Computed values

compound & symmetry & case & method & remark & result \\
\hline
HfZrO4 & Pc & C on O's site, polar orthorhombic phase, Hf and Zr in alternate (001) planes, charge +3, at a 4-fold site of O, C1 symmetry, local vibrational mode: the highest of 2 & r²SCAN & its lab check passed, but had no case like this & harmonic isotope shift ν(¹³C) − ν(¹²C) for substitution of the defect C atom -24.6 1/cm \\
2H-MoS2 & P63/mmc & Cl on S's site next to N on S's site, 2H polytype, at the measured lattice, charge 0, C3v symmetry, local vibrational mode: the 2nd highest of 3 & r²SCAN & - & Δω_harm (¹⁴N → ¹⁵N at the defect N) -16.4 1/cm \\
ferroelectric orthorhombic hafnium oxide & - & carbon on the oxygen site adjacent to silicon on the hafnium site, charge +2, at a 4-fold site of O, C1 symmetry, local vibrational mode: the 2nd highest of 3 & r²SCAN & its lab check passed, but had no case like this; the structure may be metastable in r2SCAN & harmonic isotope shift ν(¹³C) − ν(¹²C) for substitution of the defect C atom -4.5 1/cm; ²⁸Si→³⁰Si isotope shift of the harmonic frequency for the defect's Si atom -10.5 1/cm; harmonic wavenumber shift Δν for ¹⁸O-for-¹⁶O substitution at one oxygen atom 1.64 Å from the defect's silicon -18.5 1/cm \\
zinc-blende Si0.5Ge0.5 & - & boron on the germanium site adjacent to a silicon monovacancy, an ordered alloy, charge 0, C3v symmetry, local vibrational mode: the 2nd highest of 3, in a phonon gap & r²SCAN & its lab check passed, but had no case like this; a nearby empty level may soften the modes too much; may depend on the cell's size and k-points & harmonic vibrational frequency shift on substituting ¹⁰B for the defect's ¹¹B 5.1 1/cm \\
bixbyite indium oxide & - & carbon on the oxygen site adjacent to fluorine on the oxygen site, charge -1, C1 symmetry, local vibrational mode: the 3rd highest of 3, in a phonon gap & r²SCAN & its lab check passed, but had no case like this & Δω_harm (¹⁶O → ¹⁸O at a nearby O site) -0.8 1/cm \\
cubic Y2O3 & Ia-3 & N on O's site next to Si on Y's site, charge -2, C1 symmetry, local vibrational mode: the highest of 3, mainly a stretch of Si-N & r²SCAN & its lab check passed, but had no case like this & Δω_harm (¹⁴N → ¹⁵N at the defect N) -19.9 1/cm; ²⁸Si→³⁰Si isotope shift of the harmonic frequency for the defect's Si atom -8.0 1/cm \\
Ge (germanium) & - & substitutional carbon atom adjacent to a substitutional tin atom, at the measured lattice, charge 0, C3v symmetry, local vibrational mode: the 2nd highest of 2 & r²SCAN & - & harmonic isotope shift ν(¹³C) − ν(¹²C) for substitution of the defect C atom -19.4 1/cm \\
α-quartz germanium dioxide & No. 152 & nitrogen on the oxygen site adjacent to hydrogen in an interstitial position, charge +1, C1 symmetry, local vibrational mode: the 2nd highest of 3, a bend or wag of H across its bond to N & r²SCAN & - & Δω_harm (¹⁴N → ¹⁵N at the defect N) -5.0 1/cm \\
cubic boron arsenide & - & hydrogen in an interstitial position, charge 0, C3v symmetry, local vibrational mode: the 4th highest of 4, a bend or wag of H across its bond to B, 2-fold degenerate, in a phonon gap & r²SCAN & its lab check passed, but had no case like this & H→D isotope shift of the defect's harmonic vibrational frequency -136.7 1/cm; ν(H)/ν(D) (harmonic, H → D at the defect) 1.304 \\
MgO & Fm-3m & B on Mg's site next to B on Mg's site, charge +2, Ci symmetry, local vibrational mode: the 7th highest of 8, shared by the defect's B and B & r²SCAN & its lab check passed, but had no case like this & harmonic isotope shift for ¹¹B → ¹⁰B at both B atoms of the defect 21.9 1/cm \\
GaN (gallium nitride) & - & iron on the gallium site adjacent to beryllium in an interstitial position, charge +1, Cs symmetry, local vibrational mode: the 5th highest of 7, in a phonon gap & r²SCAN & its lab check passed, but had no case like this & ν_harm(¹⁵N) − ν_harm(¹⁴N) for substitution of one N at a distance of 1.79 Å from the defect Be -3.7 1/cm \\
rutile TiO2 & P42/mnm & Mg on Ti's site next to interstitial H, charge -1, C1 symmetry, local vibrational mode: the 2nd highest of 2, a bend or wag of H across its bond to O & r²SCAN & the perfect host has unstable modes in r2SCAN & harmonic wavenumber shift Δν for ¹⁸O-for-¹⁶O substitution at one oxygen atom 0.97 Å from the defect's hydrogen -1.8 1/cm \\
InP (indium phosphide) & - & oxygen on the phosphorus site adjacent to hydrogen in an interstitial position, charge +2, Cs symmetry, local vibrational mode: the 3rd highest of 5, a bend or wag of H across its bond to O & r²SCAN & the structure may be metastable in r2SCAN & H→D isotope shift of the defect's harmonic vibrational frequency -166.5 1/cm; ν(H)/ν(D) (harmonic, H → D at the defect) 1.370; change in harmonic vibrational frequency upon ¹⁸O labeling of the ¹⁶O atom of the defect -1.6 1/cm \\
HfSiO4 & I41/amd & N on O's site next to P on Si's site, charge 0, Cs symmetry, local vibrational mode: the 2nd highest of 2, in a phonon gap & r²SCAN & its lab check passed, but had no case like this; may lie within the host's longitudinal optical band & Δω_harm (¹⁴N → ¹⁵N at the defect N) -5.4 1/cm \\
GaAs (gallium arsenide) & - & beryllium on the gallium site adjacent to nitrogen on the arsenic site, charge -1, C3v symmetry, local vibrational mode: the 3rd highest of 4 & r²SCAN & - & Δω_harm (¹⁴N → ¹⁵N at the defect N) -4.7 1/cm \\